Calculated properties

formula	space group	functional	N(E) within ~0.2 eV of EF [states/eV per atom]
intermetallic Ti₂IrRh₅	I4/mmm	r²SCAN	0.857
intermetallic AgCu₃In	P1̄	GGA-PBEsol	0.297